First-principles data

Formula, Case, Theory, Remark, TS energy relative to separated reactants [eV], Surface reaction barrier starting from the adsorbed state [eV]
amorphous HfO2 with 6.7×10¹⁴ OH/cm², "reaction [C5H7O2]* + Hf(MeCp)2Me2 → Me* + [C5H7O2]Hf(MeCp)2Me* (Hf(MeCp)2Me2 = dimethylbis(methylcyclopentadienyl)hafnium) at a full inhibitor layer of acetylacetone (enol) (bound by Hacac + OH* → C5H7O2* + H2O; 3.3 per nm²), less one molecule per cell,, 1.19 nm² cell", optB88-vdW//r2SCAN+rVV10, not checked against measurements; an unconfirmed saddle; one patch of a glass that a learned potential made, 1.16, 2.10